First-principles data

According to DFT (r2SCAN), the Lu-Ni-In compound Lu2Ni2In [P4/mbm] has a density of states within about 0.2 eV of the Fermi level of 0.530 states/eV per atom.
At the DFT-PBE level, NbSiC2 [P-4m2] (Pm ordered phase, 67% dissimilar pairs) shows a volume of 12.5 Å³ per atom.